Calculations on the orthorhombic Cu2 Ni1 Sc3 (010) surface (Cmmm, no. 65) (t_film = 6.7 Å) with r2SCAN meta-GGA yield a surface energy per unit area of 1.43 J/m2.
Calculations on the (11-20) surface of CdHg3Se2Te2 (R3m) (11.2 Å film) with HSE12 yield a VBM depth below vacuum of 5.72 eV.
Calculations on the neutral Vac_C defect (next to 3 Al and 3 Ti) in rhombohedral Al4 C6 Ti3 (R-3m, no. 166) (calculated in a cell of 52 atoms) with HSEsol yield an average DOS within approximately ±0.4 eV of the Fermi level of 0.135 states/eV per atom.
Calculations on Pb6S4SeTe (Cm) with vdW-DF yield a theoretical largest eigenvalue gap in the neighborhood of the Fermi level of 0.957 eV and a theoretical highest occupied to lowest unoccupied eigenvalue gap of 0.957 eV.